pristine monoclinic ZrO2(-111), C atom (bonded to 3 H and C) of intact adsorbed acetic acid, coverage 0.75 per nm² / HSE06 ΔSCF on r²SCAN+rVV10 geometries (remark: not checked against measurements; at best metastable, as a reacted form is lower) / C 1s binding energy shift relative to C bonded to 3 H and C in gas-phase AcOH -1.34 eV
NH2/NH-terminated amorphous Si3N4 (4.3 NH2/nm², 4.3 NH/nm²), reaction N-H* + MoCl5 → N-MoCl4* + HCl at a full inhibitor layer of HCOOH (bound by HCOOH + NH2* → CHO2* + NH3; 4.3 per nm²), 1.16 nm² cell / optB88-vdW//r²SCAN+rVV10 (remark: not checked against measurements; its edge-sharing tetrahedra may be unusually reactive; one patch of a glass that a learned potential made; the slab has a lower form) / ETS − E(separated reactants) 0.03 eV / ΔE‡ (from the adsorbed state) 1.17 eV / ΔETS = ETS(with inhibitor) − ETS(without inhibitor), best site on each surface 1.05 eV / reaction energy before product desorption, relative to the separated reactants -1.14 eV / E(separated products) − E(separated reactants) -0.76 eV
bare (110) face of tungsten, reaction Hf(NEtMe)4 → C12H31HfN4* + H* (by C-H scission; Hf(NEtMe)4 = tetrakis(ethylmethylamido)hafnium) at a full inhibitor layer of butanal (bound by butanal → C4H7O* + ½ H2; 4.0 per nm²), 1.48 nm² cell / rev-vdW-DF2//r²SCAN+rVV10 (remark: not checked against measurements) / reaction energy before product desorption, relative to the separated reactants 1.05 eV
amorphous HfO2 surface with an OH density of 6.7 nm⁻², reaction O-[C5H13O2Si]* + Hf(NMe2)4 → O-Hf(NMe2)3* + [C5H13O2Si]NMe2* (Hf(NMe2)4 = tetrakis(dimethylamido)hafnium) at a full inhibitor layer of trimethoxy(propyl)silane (bound by Si(nPr)(OMe)3 + H* → SiC5H13O2* + CH4O; 2.5 per nm²), 1.19 nm² cell / rev-vdW-DF2//r²SCAN+rVV10 (remark: not checked against measurements; from a constrained structure, not a true saddle; one patch of a glass that a learned potential made) / ETS − E(separated reactants) 2.90 eV / ΔE‡ (from the adsorbed state) 3.48 eV
amorphous SiO2 with F (rearranged, 1.4 HF adsorbed per nm²), 1.45 nm² cell / r²SCAN+rVV10 (remark: a rebuilt layer, which a real surface needn't reach; one patch of a glass that a learned potential made) / vacuum-referenced VBM of the slab's upper half -9.05 eV / conduction band minimum of the slab's upper half relative to vacuum -2.39 eV
Pd_3 supported on the 0.25 ML (2×2) phase of hcp-bound O on Ru(0001) / r²SCAN+rVV10 (remark: the slab's magnetism may be an artefact; this method missed its lab check; reactions weren't searched for, so a lower one may exist) / relative energy of the surface-bond-cleaving geometry versus the lowest-lying intact geometry -0.27 eV
reaction IrH(PF3)4(g) + 1/3 Si3H8(g) → IrSi(s) + 4 PF3(g) + 11/6 H2(g) / CCSD(T) with measured sublimation enthalpies and rev-vdW-DF2's formation energy of the solid / ΔrH(298 K) 0.88 eV
Si(110) surface with its remaining dangling bonds terminated by H, reaction H2O(g) → OH* + H* (dissociative adsorption) at two bonded surface atoms (bare Si and bare Si), 1.25 nm² cell / transition-state theory on HSE06-D3(BJ)//r²SCAN+rVV10 with a CCSD(T) cluster correction (remark: r2SCAN+rVV10 missed its lab check on barriers) / decadic logarithm of the rate per available site in 1/s, from the gas phase over the barrier, at 1 Torr and 400 °C 3.5 / decadic logarithm of the rate per available site in 1/s, from the gas phase over the barrier, at 1 Torr and 600 °C 3.2 / decadic logarithm of the rate per available site in 1/s, from the gas phase over the barrier, at 1 Torr and 800 °C 3.0 / decadic logarithm of the rate per available site in 1/s, from the gas phase over the barrier, at 1 Torr and 1000 °C 3.0 / log k (base 10, s⁻¹) referenced to the adsorbed state, T = 400 °C 8.7 / log k (base 10, s⁻¹) referenced to the adsorbed state, T = 600 °C 9.6
single Mo adatom on TiN(111), with a full layer of O in the places of the next N, and H on one O in three, unreacted with the surface / r²SCAN+rVV10 (remark: this method missed its lab check; rests on an intact structure that is metastable against reacting with the surface; an idealized termination) / adatom binding energy Eb, free-atom reference (positive = bound) 1.26 eV
gas-phase dissociative ionization e⁻ + AlCl2(OSiMe3) → AlCl2⁺ + OSiMe3 + 2 e⁻ / PBE0-D3(BJ)//ωB97X-D3(BJ) (remark: not checked against measurements) / reaction threshold energy from thermochemistry at 0 K 13.38 eV
isolated slab with 5 metal-atom layers built from bulk non-polar Pbcn Hf0.5Zr0.5O2 in the (111) orientation, indexed on a 4.9 × 5.7 × 5.2 Å cell, Hf and Zr in alternate planes, bare / r²SCAN on r²SCAN+rVV10 geometries (remark: not checked against measurements) / ΔE_bulk of the parent phase relative to the m-phase (P21/c) 107.4 meV per cation
amorphous In-Ga-Zn oxide (In:Ga:Zn = 2:3:1), O atom (bonded to 2 In and 2 Ga; 2.85 Å from the defect) at interstitial H (charge -1; as H on metal; nearest metals In at 1.8 Å, In at 2.1 Å, Ga at 2.9 Å, In at 3.0 Å and Ga at 3.4 Å) / r2SCAN (remark: such values missed their lab check; a learned potential made the glass; usually not the lowest form at this charge) / oxygen-17 quadrupolar coupling C_Q 3.52 MHz / EFG asymmetry parameter η 0.46